First-principles data

formula	space group	case	theory	result
AgPdZr	P4/nmm	Nb on the Zr site (Nb_Zr), substitution level 1/8	DFT-PBEsol	density of electronic states g(E) within roughly 0.4 eV on either side of the Fermi level 0.557 states/eV per atom
AgAuLa2Mg4	Amm2	Sn on the Mg site (Sn_Mg) (next to 2 Ag, 1 Au, 5 La and 4 Mg), substitution level 1/16	r2SCAN+SOC	density of electronic states g(E) within roughly 0.4 eV on either side of the Fermi level 0.598 states/eV per atom
ordered Hf0.5Zr0.25Ti0.25N	P4mm	S on the N site (S_N) (next to 1 Hf, 1 Ti and 4 Zr), substitution level 1/16	DFT-r2SCAN	density of electronic states g(E) within roughly 0.4 eV on either side of the Fermi level 0.364 states/eV per atom
Fe4PdPt2	I4mm	-	DFT-PBEsol	density of electronic states g(E) within roughly 0.4 eV on either side of the Fermi level 1.030 states/eV per atom; spin polarisation near the Fermi level -5.40 %; maximum local spin moment 2.809 Bohr magnetons
HfZrTi3N5	R3m	C substituting for N (site 3 of 5), 5% C	DFT-HSE06	density of electronic states g(E) within roughly 0.4 eV on either side of the Fermi level 0.289 states/eV per atom
AuBa2Ca	R3m	neutral O interstitial defect (O_i), 28-atom simulation cell	DFT-HSE06	density of electronic states g(E) within roughly 0.4 eV on either side of the Fermi level 0.875 states/eV per atom
Al2CoHf2Ir2Ni	P-4m2	-	DFT-PBEsol	density of electronic states g(E) within roughly 0.4 eV on either side of the Fermi level 0.534 states/eV per atom; spin polarisation near the Fermi level 8.97 %; maximum local spin moment 1.014 Bohr magnetons
Al5CuNi2	R3m	-	DFT-r2SCAN	density of electronic states g(E) within roughly 0.4 eV on either side of the Fermi level 0.433 states/eV per atom
Al8Ca3La	R3m	neutral Ca vacancy (V_Ca) (next to 12 Al, 1 Ca and 3 La), 48-atom simulation cell	vdW-DF-cx	density of electronic states g(E) within roughly 0.4 eV on either side of the Fermi level 0.536 states/eV per atom
ordered PtS0.2Se1.6Te0.2	P3m1	neutral antisite Se on the Pt sublattice (Se_Pt) (site 1 of 5), 45-atom simulation cell	optB88-vdW	density of electronic states g(E) within roughly 0.4 eV on either side of the Fermi level 0.260 states/eV per atom
GeSnV	P3_212	-	MGGAC	density of electronic states g(E) within roughly 0.4 eV on either side of the Fermi level 0.379 states/eV per atom; spin polarisation near the Fermi level -13.27 %; maximum local spin moment 1.161 Bohr magnetons
Al6Co2Ni3Ru	I4mm	-	DFT-r2SCAN	density of electronic states g(E) within roughly 0.4 eV on either side of the Fermi level 0.276 states/eV per atom; spin polarisation near the Fermi level 10.39 %; maximum local spin moment 1.115 Bohr magnetons
Hf3N8TaZr4	R-3m	Na on the Zr site (Na_Zr) (site 1 of 2), substitution level 1/8	HSEsol	density of electronic states g(E) within roughly 0.4 eV on either side of the Fermi level 0.235 states/eV per atom
TiAl3	R-3m	neutral Al-on-Ti antisite, 36-atom cell	DFT-PBEsol	density of electronic states g(E) within roughly 0.4 eV on either side of the Fermi level 0.512 states/eV per atom
δ-Al3Pd2	-	Ti on the Pd site (Ti_Pd), substitution level 1/18	MS-PBEl	density of electronic states g(E) within roughly 0.4 eV on either side of the Fermi level 0.310 states/eV per atom
lithium hexachloroiridate(IV)	R-3	S on the Cl site (S_Cl), S doping level: 16.7%	rVV10	density of electronic states g(E) within roughly 0.4 eV on either side of the Fermi level 0.202 states/eV per atom; spin polarisation near the Fermi level -36.55 %; net spin magnetization integrated over the cell 2 Bohr magnetons; maximum local spin moment 0.696 Bohr magnetons
Mg5ZnIn2	C2/m	neutral In vacancy, 32-atom cell	DFT (LDA)	density of electronic states g(E) within roughly 0.4 eV on either side of the Fermi level 0.400 states/eV per atom
HfLa3Sb5	P6_3/mcm	-	mTASK	density of electronic states g(E) within roughly 0.4 eV on either side of the Fermi level 0.251 states/eV per atom
C2GeInMo4	P-6m2	Cl on the C site (Cl_C), substitution level 1/8	DFT-HSE06	density of electronic states g(E) within roughly 0.4 eV on either side of the Fermi level 0.394 states/eV per atom
Al3Hf2Rh	R-3m	neutral Al vacancy (V_Al), 24-atom simulation cell	TASK	density of electronic states g(E) within roughly 0.4 eV on either side of the Fermi level 0.621 states/eV per atom
CrNiPt2	P4/mmm	W on the Cr site (W_Cr), W doping level: 25%	r2SCAN+SOC	density of electronic states g(E) within roughly 0.4 eV on either side of the Fermi level 0.863 states/eV per atom; net spin magnetization integrated over the cell 11.78 Bohr magnetons; maximum local spin moment 3.307 Bohr magnetons; largest single-atom μ_orb (magnitude) 0.052 Bohr magnetons
CrCo2Ga	Fm-3m	Zn substituting for Ga, 1 in 8	DFT-PBEsol	density of electronic states g(E) within roughly 0.4 eV on either side of the Fermi level 0.999 states/eV per atom; spin polarisation near the Fermi level 81.10 %; net spin magnetization integrated over the cell 23.14 Bohr magnetons; maximum local spin moment 1.434 Bohr magnetons
Zr3PdAu2Zn3	P-62m	neutral H interstitial, 27-atom cell	BEEF-vdW	density of electronic states g(E) within roughly 0.4 eV on either side of the Fermi level 0.659 states/eV per atom
FePtRh2	P4/mmm	neutral Rh vacancy (V_Rh), 32-atom simulation cell	DFT-HSE06	density of electronic states g(E) within roughly 0.4 eV on either side of the Fermi level 0.505 states/eV per atom; spin polarisation near the Fermi level 0.86 %; maximum local spin moment 3.722 Bohr magnetons